Simulation summary

tetragonal Sc$_5$Ag$_4$Zn (P4/mmm), uniaxial [110] strain of -4.5%
functional: DFT-PBEsol
density of states within about 0.2 eV of the Fermi energy: 0.891 states/eV per atom
uniaxial tensile stress (negative in compression): -4.212 GPa

monoclinic Ag$_2$Nb$_2$SeS$_5$ (Cm)
functional: LAK
density of states within about 0.2 eV of the Fermi energy: 0.024 states/eV per atom

Y4AuCd (P4/mmm)
functional: DFT (r2SCAN)
density of states within about 0.2 eV of the Fermi energy: 1.613 states/eV per atom
modulus of rigidity (Hill average): 24.54 GPa
Young's modulus (Voigt–Reuss–Hill average): 64.15 GPa
elastic stiffness constant C$_{11}$: 87.38 GPa
elastic stiffness constant C$_{12}$: 35.56 GPa
elastic stiffness constant C$_{13}$: 47.01 GPa

tetragonal RuO$_2$ (ruthenium oxide) (P4$_2$/mnm), under biaxial strain of -0.5% in the (110) plane
functional: DFT (r2SCAN)
density of states within about 0.2 eV of the Fermi energy: 0.510 states/eV per atom
elastic strain energy: 1.277 meV per atom
average of the two in-plane principal stresses (tension taken as positive): -3.586 GPa

rhombohedral TiNb$_2$Ru$_4$Al (R$\bar{3}$m)
functional: hybrid DFT (HSE06)
density of states within about 0.2 eV of the Fermi energy: 0.207 states/eV per atom

orthorhombic Hf$_3$Zr$_3$Ta$_2$N$_2$ (Fmmm), same cell size and shape as Zr$_3$Ti$_3$Ta$_2$N$_2$
functional: hybrid DFT (HSE06)
density of states within about 0.2 eV of the Fermi energy: 0.463 states/eV per atom

Lu2IrCo (P4/mmm), at 2.5 GPa
functional: DFT (r2SCAN)
density of states within about 0.2 eV of the Fermi energy: 0.356 states/eV per atom
Fermi velocity averaged over the Fermi surface: 6.131 10⁵ m/s
near-E$_F$ spin polarization: 4.35 %
maximum spin magnetic moment on a single atom: 1.288 μB

orthorhombic MgReS$_4$ (Cmmm)
functional: MGGAC
density of states within about 0.2 eV of the Fermi energy: 0.301 states/eV per atom
near-E$_F$ spin polarization: 33.41 %
maximum spin magnetic moment on a single atom: 0.958 μB

LuZn2 (P6/mmm)
functional: hybrid DFT (HSE06)
density of states within about 0.2 eV of the Fermi energy: 0.487 states/eV per atom
Fermi velocity averaged over the Fermi surface: 7.075 10⁵ m/s

tetragonal Cu$_2$NiSn (P4/mmm), uniaxial [110] strain of -1.5%
functional: rev-vdW-DF2
density of states within about 0.2 eV of the Fermi energy: 0.431 states/eV per atom
Fermi velocity averaged over the Fermi surface: 7.199 10⁵ m/s

cubic TiAl$_7$ (Fm$\bar{3}$m), under biaxial strain of -1% in the (001) plane
functional: OFR2
density of states within about 0.2 eV of the Fermi energy: 0.626 states/eV per atom
elastic strain energy: 1.654 meV per atom
average of the two in-plane principal stresses (tension taken as positive): -1.415 GPa

tetragonal TiRuIr$_2$ (P4/mmm)
functional: DFT-PBEsol
density of states within about 0.2 eV of the Fermi energy: 1.017 states/eV per atom
Fermi velocity averaged over the Fermi surface: 4.191 10⁵ m/s
modulus of rigidity (Hill average): 163.6 GPa
Young's modulus (Voigt–Reuss–Hill average): 417.4 GPa
elastic stiffness constant C$_{11}$: 443.8 GPa
elastic stiffness constant C$_{12}$: 250.1 GPa

Au5Ge (C2/m)
functional: DFT (r2SCAN)
density of states within about 0.2 eV of the Fermi energy: 0.254 states/eV per atom

tetragonal CoNi$_5$Cu$_4$ (P4/mmm)
functional: DFT-PBEsol
remark: doubtful: the average over energy may be far from the value at the Fermi level itself, and can even change the other way
density of states within about 0.2 eV of the Fermi energy: 1.093 states/eV per atom

monoclinic Cu$_2$HgGeSe$_3$Te (Cm), uniaxial [010] strain of +2.4%
functional: DFT (r2SCAN)
density of states within about 0.2 eV of the Fermi energy: 0.062 states/eV per atom
elastic strain energy: 2.513 meV per atom
uniaxial tensile stress (negative in compression): 1.430 GPa

trigonal RaCrSeO$_6$ (P312), at p = 6 GPa
functional: DFT-PBEsol
density of states within about 0.2 eV of the Fermi energy: 0.524 states/eV per atom
near-E$_F$ spin polarization: 94.02 %
maximum spin magnetic moment on a single atom: 1.812 μB